Crystal & Symmetry & System & Theory & Remark & Result \\
\hline
Ba2CrNbO6 & Fm-3m & -1.6% uniaxial strain along [111] & HSE & not the ground state & net moment 0.30 μB per atom \\
B2Al4Sb3As3 & P3m1 & - & optPBE-vdW & - & energy of formation -0.07 eV per atom \\
Al$_5$P$_2$AsSb$_2$ & Cc, No. 9 & - & GGA-PBEsol & doubtful: it relaxed to a cell whose proportions differ from the given one's by over 8% & hole mass (harmonic mean over directions) 0.301 m_e; energy relative to the Imm2 order -4.170 meV/atom \\
Ca2PdPtAu2Al4 & Amm2 & - & r2SCAN+SOC & - & density of states within about 0.2 eV of the Fermi level 0.467 states/eV per atom \\
CO$_2$ & P4$_2$/mnm, No. 136 & at p = 8 GPa & PBEsol+D3(BJ) & - & median energy of the optical transitions 9.422 eV \\
Ag8Ni & I4/mmm & +1.5% biaxial strain in the (001) plane & LDA & - & computed band gap 0.00 eV \\
Na2FeSnSe4 & I-4 & - & GGA-PBEsol & not the ground state & largest spin moment on one atom 3.138 μB \\
CdIn$_2$SiO$_6$ & R3, No. 146 & - & TPSS & doubtful: it includes the strain energy of another functional's geometry & energy of formation -1.77 eV per atom \\